CePuAl$_{4}$ intermetallic (F-43m) was studied in DFT (r2SCAN), where its occupation n_5d per Ce atom equals 2.5, its DOS-weighted average of E − E$_{F}$ over occupied Ce 5d states equals -2.14 eV, its occupation n_4f per Ce atom equals 1.1, its DOS-weighted average of E − E$_{F}$ over occupied Ce 4f states equals -0.49 eV, its occupation n_6d per Pu atom equals 2.5 and its DOS-weighted average of E − E$_{F}$ over occupied Pu 6d states equals -2.42 eV.
Antimony-121 Mössbauer spectra of lanthanum tin antimonide La$_{5}$Sn$_{2}$Sb$_{2}$ (Cmce) was studied in r²SCAN+rVV10, where its Sb isomer shift relative to InSb equals 1.17 mm/s, its Sb quadrupole coupling constant equals 2.07 mm/s, its main component V$_{zz}$ of the EFG tensor at Sb equals 4.71 ×10²¹ V/m² and its asymmetry parameter of the electric field gradient at Sb equals 0.97.
C$_{2}$H$_{3}$Cl$_{3}$ (Pnma) was studied in r²SCAN+rVV10, where its C11 equals 17.6 GPa, its C12 equals 6.2 GPa, its C13 equals 3.3 GPa, its C22 equals 13.9 GPa, its C23 equals 4.8 GPa and its C33 equals 19.6 GPa.
Within DFT (r2SCAN), the copper aluminum silicide Cu$_{4}$AlSi (Cmcm) is found to have a ρλ product along the least favorable axis of 14.9 ×10⁻¹⁶ Ω m².
MnFe4Al3 (P4/mmm) was studied in DFT (r2SCAN), where its average volume per atom equals 13 Å^3/atom.
Within r²SCAN+rVV10, the potassium gold sulfide K$_{3}$AuS$_{13}$ (P2/c) is found to have a shortest S–S bond length of 2.04 Å, a closest Au–S contact distance of 2.37 Å and a closest K–S contact distance of 3.11 Å.
Within DFT (r2SCAN), the lutetium iridium germanide Lu$_{4}$Ir$_{7}$Ge$_{6}$ (Im-3m) is found to have an absorptive part of the interband relative permittivity at 3 eV of 19 and an absorptive part of the interband relative permittivity at 5 eV of 11.
Mn2Pt8P (P4/mmm) was studied in DFT (r2SCAN), where its closest Pt–P contact distance equals 2.43 Å, its closest Mn–Pt contact distance equals 2.76 Å and its shortest Pt–Pt bond length equals 2.76 Å.
LaSbO (I4/mmm) was studied in DFT (r2SCAN), where its DOS at E$_{F}$ equals 0.20 per eV per atom.
the cesium rubidium cerium fluoride CsRbCeF$_{6}$ (P-31c) was studied in DFT (r2SCAN), where its mean Bader charge on cesium atoms equals 0.94 e, its mean Bader charge on rubidium atoms equals 0.92 e, its mean Bader charge on cerium atoms equals 2.61 e and its mean Bader charge on fluorine atoms equals -0.75 e.
CuPuGeTe$_{3}$ (P2$_{1}$/m) was studied in r²SCAN+rVV10, where its average volume per atom equals 27 Å^3/atom.
Within r²SCAN+U+rVV10 shifted to the HSE06 gap, the potassium manganese chloride K$_{3}$MnCl$_{5}$ (I4/mcm) is found to have a direct-transition absorption onset at α = 1 × 10⁴ cm⁻¹ of 5.74 eV, a calculated absorption threshold measured from the band-gap energy of 0.08 eV, a direct-transition absorption onset at α = 10 × 10⁴ cm⁻¹ of 6.00 eV, an α$_{direct}$ at λ = 589 nm of 0.00 per μm and an ideal solar conversion efficiency of a 0.5 micron thick PV cell without phonon-assisted absorption of 0.0 %.
the lanthanum rhodium arsenide LaRh$_{2}$As$_{2}$ (C2/m) was studied in DFT (r2SCAN), where its orbital-resolved DOS at E$_{F}$ for La 5d (eV⁻¹ per La atom) equals 0.58, its orbital-resolved DOS at E$_{F}$ for La 4f (eV⁻¹ per La atom) equals 0.083, its orbital-resolved DOS at E$_{F}$ for Rh 4d (eV⁻¹ per Rh atom) equals 0.40, its orbital-resolved DOS at E$_{F}$ for As 4s (eV⁻¹ per As atom) equals 0.032 and its orbital-resolved DOS at E$_{F}$ for As 4p (eV⁻¹ per As atom) equals 0.24.
Within r²SCAN+rVV10, Cu$_{2}$SiTe$_{4}$ (I-42m) is found to have a R(450 nm) of 20 %, a R(550 nm) of 18 %, a R(633 nm) of 13 % and a R(650 nm) of 13 %.
the thallium zirconium tantalum oxide TlZr$_{2}$TaO$_{8}$ (Cmmm) was studied in DFT (r2SCAN), where its main component V$_{zz}$ of the EFG tensor at Tl equals -23.3 ×10²¹ V/m², its asymmetry parameter of the electric field gradient at Tl equals 1, its main component V$_{zz}$ of the EFG tensor at Zr equals 9.12 ×10²¹ V/m², its asymmetry parameter of the electric field gradient at Zr equals 0.07, its magnitude of the Zr quadrupole coupling constant equals 38.8 MHz and its highest pure quadrupole resonance frequency of zirconium equals 11.6 MHz.
Within r²SCAN+rVV10 shifted to the HSE06 gap, C$_{24}$H$_{8}$ (Cmc2$_{1}$) is found to have a refractive index along the a axis at 589 nm of 3.91, a b-axis refractive index at 589 nm of 2.35 and a refractive index along the c axis at 589 nm of 3.82.
ordered Hf$_{0.5}$Zr$_{0.5}$Fe (P4/mmm) was studied in DFT (r2SCAN), where its slope of ln(magnetic moment) vs. ln(volume) equals 4.10 and its incompressibility K equals 137 GPa.
Mg$_{3}$Rh$_{2}$IrIn$_{3}$ intermetallic (P-62m) was studied in DFT (r2SCAN), where its absorptive part of the interband relative permittivity at 0.5 eV equals 65, its absorptive part of the interband relative permittivity at 0.75 eV equals 30, its absorptive part of the interband relative permittivity at 1 eV equals 28, its absorptive part of the interband relative permittivity at 1.25 eV equals 21, its absorptive part of the interband relative permittivity at 1.5 eV equals 13 and its absorptive part of the interband relative permittivity at 2 eV equals 13.
Within r²SCAN+rVV10, NpHTeI (R3m) is found to have a Np-projected spin moment magnitude from a calculation with spin-orbit coupling of 2.82 μ_B, a Te-projected spin moment magnitude from a calculation with spin-orbit coupling of 0.29 μ_B and a total spin moment (SOC included) of 2.93 μB per formula unit.
the calcium silver chloride CaAg$_{4}$Cl$_{6}$ (Cm) was studied in r²SCAN+rVV10 shifted to the HSE06 gap, where its zero-frequency electronic refractive index equals 1.94, its electronic contribution to the dielectric constant equals 3.76, its real part of the complex refractive index at 589 nm equals 1.99, its zero-frequency electronic birefringence Δn(0) equals 0.053, its birefringence at a wavelength of 589 nm equals 0.062 and its Abbe coefficient equals 28.
Tl2CuAuCl6 (I4/mmm) was studied in r²SCAN shifted to the HSE06 gap+SOC, where its direct-transition absorption onset at α = 10 × 10⁴ cm⁻¹ equals 0.64 eV and its ideal solar conversion efficiency of a 0.5 micron thick PV cell without phonon-assisted absorption equals 13.8 %.
Within DFT (r2SCAN), Rh2VSi (Cmcm) is found to have a C11 of 354 GPa, a C12 of 131 GPa, a C13 of 134 GPa, a C22 of 349 GPa, a C23 of 199 GPa and a C33 of 395 GPa.
Sc3Zr2Zn (P4/mmm) was studied in DFT (r2SCAN) (remark: metallic, and in good metals electrons carry most of the heat), where its bulk/shear modulus ratio equals 1.78, its longitudinal acoustic velocity equals 5.11 km/s, its shear sound velocity equals 2.90 km/s, its mean sound velocity v$_{m}$ equals 3.22 km/s, its Debye temperature T$_{D}$ equals 342 K and its κ$_{ph}$,min equals 0.77 W m-1 K-1.
the magnesium titanium nitride MgTi$_{3}$N$_{4}$ (Cmmm) was studied in DFT (r2SCAN), where its ρλ product along the least favorable axis equals 11.4 ×10⁻¹⁶ Ω m².